Computed values

Within DFT (r2SCAN), orthorhombic Mo2IrCu2Pt3 [Pmm2, no. 25] is found to have an elastic-constant Debye temperature T_D of 313.2 K.
Within DFT (r2SCAN), monoclinic Cs4RhO4 [C2/m, no. 12] is found to have a maximum site-projected spin moment of 1.629 μ_B.